Calculated properties

- TlAgMg3Te5 [P1]: r2SCAN+rVV10 bulk modulus 39 GPa
- NaSc2Mg2B6 [P-6m2]: DFT-r2SCAN bulk modulus 93 GPa
- Mg3Rh2F12 [P-42_1m]: DFT-r2SCAN bulk modulus 86 GPa
- WAl3 [C2/m]: DFT-r2SCAN bulk modulus 152 GPa